First-principles data

Crystal & System & Method & Remark & Result \\
\hline
bare RuAl(110) & ordered monolayer of the thiol C11H24S (R-SH → RS* + ½ H2, R = undecyl) & optB88-vdW on rev-vdW-DF2 geometries & not checked against measurements; r2SCAN+rVV10's magnetism here may be an artefact; a small difference, which magnifies errors & incremental reaction energy per added molecule (3.19 → 3.99 nm⁻², negative if exothermic) -3.6 eV; incremental reaction energy per added molecule (3.99 → 5.32 nm⁻², negative if exothermic) -2.7 eV \\
bare wurtzite ZnO(10-10) & ordered monolayer of the carboxylic acid C7HF5O2 (R-COOH → RCOO* + H*, R = pentafluorophenyl, H* on a surface anion) & rev-vdW-DF2 & not checked against measurements; a small difference, which magnifies errors & incremental reaction energy per added molecule (2.39 → 2.98 nm⁻², negative if exothermic) -2.8 eV; incremental reaction energy per added molecule (2.98 → 3.98 nm⁻², negative if exothermic) -1.9 eV \\
clean rutile SnO$_{2}$(110) & ordered monolayer of the phosphonic acid C8H19O3P (R-PO(OH)2 → RPO3H* + H*, R = octyl, H* on a surface anion) & optB88-vdW on rev-vdW-DF2 geometries & not checked against measurements; sensitive to the slab's thickness; a small difference, which magnifies errors; at one density or more, a proton has passed between the heads, so the equation gives their average form; at one density or more, protons moved, so the layer isn't quite the equation's product & incremental reaction energy per added molecule (2.33 → 3.11 nm⁻², negative if exothermic) -3.2 eV \\
bare Ta(110) & ordered monolayer of the carboxylic acid C8H8O2 (R-COOH → RCOO* + ½ H2, R = benzyl) & r²SCAN+rVV10 on rev-vdW-DF2 geometries & not checked against measurements; a small difference, which magnifies errors; at one density or more, a carboxylate has bent over, and binds through its carbon too & incremental reaction energy per added molecule (3.72 → 4.35 nm⁻², negative if exothermic) -2.7 eV; incremental reaction energy per added molecule (4.35 → 5.21 nm⁻², negative if exothermic) -1.4 eV \\